Computed values

Within HSE, monoclinic Zr<sub>3</sub>TaO<sub>3</sub>NS<sub>4</sub> (space group C2/m) is found to have a calculated energy band gap of 2.50 eV. Within r²SCAN, tetragonal Sc<sub>4</sub>Zr<sub>3</sub>NbN<sub>8</sub> (space group I4/mmm) is found to have a formation energy from the elements of -2.01 eV atom⁻¹. Mg3B4O (space group R-3m) was studied in r²SCAN, where its mean atomic volume equals 9.5 A^3/atom. Within HSE06 with spin-orbit coupling where it matters, averaged at 300 K, over all directions, trigonal SnTa<sub>2</sub>O<sub>6</sub> (space group P-31m) is found to have an average hole effective mass (HSE06) of 0.61 m_0. BaAg (space group Cmcm) was studied in r²SCAN, from the optical spectrum, where its free-carrier plasma frequency ω<sub>p</sub> equals 3.76 eV. Within r²SCAN, Cu3Ge2Si3P6 (space group I-43m) is found to have a mean atomic volume of 17.1 A^3/atom. YSbO4 (space group C2/c) (wavelength: 193, thickness: 1000, diameter: 30, bias: 2, gap: HSE06, bands: semilocal) was studied in HSE06, with r²SCAN's spin-orbit correction, where its calculated photodiode band gap equals 4.13 eV. Within r²SCAN, hexagonal Rb<sub>3</sub>LuGe<sub>2</sub>O<sub>7</sub> (0001) (space group P6<sub>3</sub>/mmc) is found to have a surface formation energy of 0.86 J/m^2. Within r²SCAN+rVV10, trigonal W<sub>2</sub>SiS<sub>6</sub> (space group P-3m1) is found to have a magnetic moment per atom of 0.00 μ_B/atom. Within r²SCAN+rVV10, MgAl2SiN4 (space group Pmn21) is found to have a calculated E<sub>g</sub> (direct) of 5.08 eV. rhombohedral Rb<sub>2</sub>Sn<sub>2</sub>O<sub>3</sub> (0001) (space group R-3m) was studied in r²SCAN (remark: may be polar), where its surface formation energy equals 0.46 J/m^2. Within r²SCAN+U, monoclinic Cs<sub>2</sub>Ni<sub>2</sub>W<sub>3</sub>O<sub>12</sub> (space group C2/c) is found to have a magnetic moment per atom of 0.00 μ_B/atom. monoclinic Na<sub>2</sub>PdV<sub>2</sub>O<sub>7</sub> (space group C2/c) was studied in r²SCAN+rVV10, where its magnetic moment per atom equals 0.00 μ_B/atom. hexagonal TaO<sub>2</sub>Br (space group P6/mmm) was studied in r²SCAN, where its r2SCAN-calculated ε<sub>inf</sub> equals 3.37. Mg2HfB6 (space group P6/mmm) was studied in r²SCAN, where its formation energy from the elements equals -0.47 eV atom⁻¹. Within DFT-LDA, Ba2ScPaO6 (space group C2/m) is found to have an electronic contribution to the dielectric constant of 4.74, a minimum optical phonon frequency at q = 0 of 50 1/cm, a highest optical phonon frequency for q → 0 including the nonanalytic term of 763 1/cm and an average polar-mode frequency ⟨ω⟩ of 157 1/cm.